Simulation summary

Compound, Space group, Case, measured, Theory, Result
Bi2SiO5, Cmc21, -1% uniaxial strain along [100], -, PET-OMAD-S+D3(BJ) (machine-learned potential), E(ε) − E(0) 0.407 meV per atom; uniaxial normal stress (compression negative) -0.966 GPa
ordered Ca0.25Sr0.75S, "P4/mmm, no. 123", -, -, r2SCAN, average volume per atom 26.5 Å³ per atom
SiTaZr, "Fmmm, no. 69", -, -, r2SCAN+SOC, enthalpy of formation -0.71 eV per atom
CaMoO4, Cmcm, -, CaMoO4 (I41/a): density = 4.35 g/cm³, PBEsol, mass per unit volume 3.825 g/cm³; mean distance to the closest neighbouring atom 1.862 Å; unit-cell edge length a 7.330 Å; b-axis length 6.492 Å; c lattice constant 7.299 Å; average nearest-neighbor distance at the 8-coordinate Ca site 2.493 Å